Calculated properties

1. Ni2V4O9 (space group Cc), gap: HSE06, wavelength: 325, period: 89, width: 27, height: 134: r2SCAN+U with the gap of HSE06, with independent particles Re(ñ) of the film at 325 nm 2.66, film extinction coefficient at 325 nm 0.27